Computed values

PBEsol gives the (100) surface of LaTiSi2 (Pmn21) (3.7 Å film) a mean distance to the nearest neighbour of 2.549 Å, a distance between the film's outermost nuclei of 2.413 Å and a shortest distance between two atoms of 2.370 Å. PBEsol gives LaCeB₄C₄ (#83) (remark: doubtful: it includes the strain energy of another functional's geometry) an energy of mixing from CeB2C2 and LaB2C2 in the P4/mbm structure of 13.52 meV/atom. rev-vdW-DF2 predicts that a sheet of SnSb2Te4 (R-3m) (1 layer) has an energy of formation of -0.13 eV/atom. PBEsol gives a ScTaC₂(112̄0) slab (#166) (9.6 Å thick film) a work function of 3.35 eV. LAK predicts that BiSbSn₂O₇ (#74) (remark: doubtful: it includes the strain energy of another functional's geometry) has an energy of mixing from Bi2Sn2O7 and Sb2Sn2O7 in the Fd-3m structure of -2.241 meV/atom. LAK predicts that CdZnSeTe (#156) has a computed band gap of 0.60 eV. PBEsol gives a neutral Oᵢ center in WCrSi₄ (#12) (cell size N_atoms = 36) a density of states within about 0.4 eV of the Fermi level of 0.231 states/eV per atom. r2SCAN predicts that a ScZnAlO₄(112̄0) slab (#160) (6.4 Å thick film) has an electron affinity of 2.61 eV. PBEsol gives Pd₄Te₃SeS₄ (#1) a computed band gap of 0.35 eV. Measurements on the (111) surface of CaF2 (Fm-3m) find a surface energy of 0.45 J/m² ((111) face, 298 K). LDA predicts that the (111) surface of CaF2 (Fm-3m) (12.7 Å film) (remark: doubtful: it includes the strain energy of another functional's geometry) has a surface energy of 0.63 J/m2. PBE gives a ZrTiC₂(112̄0) slab (#166) (9.6 Å thick film) a surface energy of 3.20 J/m2. vdW-DF gives a neutral Al vacancy (site 3 of 3) in Al3Ta3N8 (Pm) (42-atom cell) a net spin moment of the cell of 3 μB and a largest spin moment on one atom of 0.739 μB.